Simulation summary

Calculations on monoclinic Cs2SnBrClI2 in C2/m, no. 12 with PET-OMAD-S+D3(BJ) (machine-learned potential) yield a mixing energy relative to Cs2SnCl2I2 and Cs2SnBr2I2 in the I4/mmm structure of 1.718 meV per atom.
With GGA-PBEsol, we obtain for Nb6Mo5Mn in Immm a DOS within ~0.4 eV of EF of 0.672 states/eV per atom.
With BEEF-vdW, we obtain for the (100) tetragonal YRu2Ge2 surface in I4/mmm, no. 139 (d_slab = 4.2 Å) a DOS within ~0.2 eV of EF of 1.039 states/eV per atom.
Calculations on monoclinic ordered Sn0.5Ge0.5S0.5Se1.5 in P2_1/m, no. 11 with LDA (remark: doubtful: it includes the strain energy of another functional's geometry) yield a heat of formation of -0.3 eV/atom.
With GGA-PBEsol, we obtain for a selenium-on-tellurium substitution (SeTe) in orthorhombic MgTe2 in Pnnm, no. 58 (1/32 substitution) a ΔE_sub of -0.3 eV.
With HSE, we obtain for neutral antisite manganese on the arsenic sublattice (MnAs) (site 2 of 2) in tetragonal MnHfAs2O8 in I-4m2, no. 119 (calculated in a cell of 36 atoms) (remark: not the ground state) a calculated energy of the lowest unoccupied state relative to the highest occupied state of 1.494 eV, a total magnetic moment per cell of 17 μ_B and a max. atomic spin moment ms of 4.479 μ_B.
Calculations on the (100) tetragonal MnNi3 surface in I4/mmm, no. 139 (d_slab = 5.2 Å) with MEAM (force field) (remark: not the ground state) yield a γ_surf of 1.9 J/m2.
With r²SCAN, we obtain for Co2Si3Ge in Pn-3m a heat of formation of -0.3 eV/atom.
With TPSS, we obtain for the (100) surface of BaMgY2O5 in Immm (5.6 Å film) an electron affinity χ of 1.6 eV.
Calculations on a germanium-on-gallium substitution (GeGa) (site 6 of 8) in triclinic ordered GaTe0.125Se0.625S0.25 in P1, no. 1 (1/16 substitution) with HSE06+D3(BJ) yield a calculated max. energy gap near EF of 0.357 eV and a calculated energy of the lowest unoccupied state relative to the highest occupied state of 0.000 eV.
With r²SCAN, we obtain for MgAgBi in P4/nmm a unit-cell parameter a of 4.512 Å and a length of lattice vector c of 6.936 Å.
Calculations on tetragonal YAuCuSi2 in I-4m2, no. 119 with GGA-PBEsol yield a heat of formation of -0.7 eV/atom.
With HSE, we obtain for neutral antisite iron on the gallium sublattice (FeGa) (next to 4 Fe, 9 Ga and 1 Sc) in orthorhombic ScFe5Ga7 in Imm2, no. 44 (calculated in a cell of 26 atoms) a DOS within ~0.4 eV of EF of 0.289 states/eV per atom, a spin polarisation near the Fermi level of -19.20 %, a total magnetic moment per cell of 29.31 μ_B and a max. atomic spin moment ms of 3.272 μ_B.
Calculations on Sb substituting for Nb (site 3 of 3) in HfNb3CN2 in C2 (1 in 15) with HSE yield a ΔE_sub of 4.9 eV.
With WC, we obtain for monoclinic Cs2Ga2P2O in C2/m, no. 12 a calculated band gap of 1.2 eV.
With optB88-vdW, we obtain for a neutral Sc-on-Se antisite in YScSe2 in P-3m1 (36-atom cell) a DOS within ~0.4 eV of EF of 0.749 states/eV per atom.
With GGA-PBEsol, we obtain for K substituting for Sr (9-fold site) in Ruddlesden–Popper Sr3V2O7 in I4/mmm (1 in 12) (remark: doubtful) a ΔE_sub of 2.5 eV.
With MS1, we obtain for triclinic CuAsO2 in P-1, no. 2 a conduction-band effective mass of 0.86 m0.
Calculations on a bismuth-on-selenium substitution (BiSe) (site 4 of 4) in hexagonal ordered In0.25Ga0.75Se in P6_3mc, no. 186 (1/24 substitution) with r2SCAN+D3(BJ) yield a unit-cell parameter a of 3.847 Å, a length of lattice vector c of 32.31 Å, an average distance from the dopant site to its 3 nearest neighbors of 2.664 Å and a volume change per atom of 0.581 %.
Calculations on monoclinic HfNi11P in C2/m, no. 12 with GGA-PBEsol yield a DOS within ~0.4 eV of EF of 1.386 states/eV per atom.
With MACE-MPA-0 (machine-learned potential), we obtain for tetragonal CaPdNiP2 in I-4m2, no. 119 a Voigt–Reuss–Hill shear modulus of 43.10 GPa, an isotropic Young's modulus in the Voigt–Reuss–Hill (VRH) scheme of 114.9 GPa, an elastic stiffness c11 of 177.8 GPa, an elastic stiffness c12 of 59.55 GPa, an elastic stiffness c13 of 94.06 GPa and an elastic stiffness c33 of 190.2 GPa.
With vdW-DF3-opt2, we obtain for orthorhombic SrCaNH in Imma, no. 74 a mixing energy relative to Sr2NH and Ca2NH in the Fd-3m structure of 21.62 meV per atom.
Calculations on a phosphorus-on-nitrogen substitution (PN) (next to 1 In, 2 Sc and 3 Y) in monoclinic Y3Sc3In2N8 in P2/m, no. 10 (1/16 substitution) with PET-OMat-S (machine-learned potential) yield a ΔE_sub of 2.2 eV.
With HISS, we obtain for the (100) monoclinic ordered In0.6Al0.4As0.2Sb0.8 surface in C2, no. 5 (d_slab = 9.9 Å) an electron affinity χ of 3.9 eV.